Simulation summary

PBEsol run on Si-decorated Σ5(001) twist GB in fcc-Ir, 1.35 solute atoms per nm² (remark: the same calculation in r2SCAN missed its lab check) finished: segregation energy at the most favorable segregation site, referenced to the lowest-energy bulk Ir site (negative means segregation is favorable) = -0.77 eV